Measurements on TlSbSe2 (monoclinic, P21) find a band gap of 0.82 eV (single crystal). Calculations on TlSbSe2 (P21/m) with HSE06 hybrid DFT yield a calculated lowest direct bandgap of 1.01 eV and a bandgap calculated with spin–orbit coupling (SOC) of 0.87 eV.